When HgPbS2 (R-3m, no. 166) is calculated with r²SCAN+rVV10 (remark: doubtful), the hole effective mass (harmonic mean over directions) is 0.334 m_0. We ran PBEsol+D3(BJ) on BiCuCs2F6 (Fm-3m, no. 225) and found that its calculated direct band gap is 1.488 eV. When In3Ca2As3 (P4mm, no. 99) (under uniaxial strain of +1% in the [110] direction) is calculated with PBEsol, the cell parameter a is 4.439 Å, the c-axis lattice parameter is 9.407 Å, the crystal density is 5.817 g/cc, the average nearest-neighbor distance ⟨dNN⟩ is 2.969 Å, the shortest Ca–X distance (X in the first shell) is 3.008 Å and the d_max from Ca to its first coordination shell is 3.586 Å. When ZrSiO4 (Imm2) is calculated with PBE (remark: doubtful), the hole effective mass (harmonic mean over directions) is 2.857 m_0.